When the first transition state in the aqueous cleavage of the Zr-O bond of Zr(OH)3-OSi(OH)3 (a cluster model of a silicate of Zr) by F⁻ (3 further explicit waters, etchant at 1 mol/L, a path on which the metal first binds the new group; at this point: Zr-F forms and Zr-O breaks) is calculated with ωB97M-V/SMD//B3LYP-D4, the Zr–O(leaving group) Wiberg bond index is 0.66, the IAO-derived charge of the zirconium center is 1.71 e, the charge of the departing O atom in the intrinsic atomic orbital basis is -0.99 e and the Wiberg bond index of the forming Zr–F bond is 0.12.
We ran ωB97M-V/SMD//B3LYP-D4 on the fourth transition structure for aqueous-phase cleavage of Zr-O in Zr(OH)3-OZr(OH)3 by H3PO4, as a cluster model of ZrO2 (no further explicit waters, etchant at 1 mol/L, a path on which the metal first binds the new group; at this point: Zr-O forms) and found that its Zr–O(leaving group) Wiberg bond index is 0.59, its IAO-derived charge of the zirconium center is 1.89 e, its charge of the departing O atom in the intrinsic atomic orbital basis is -0.79 e and its Wiberg bond index of the forming Zr–O bond is 0.05.